Sc3GaN3As (P3m1, trigonal) by HSE06 hybrid DFT → formation energy per atom -1.09 eV/atom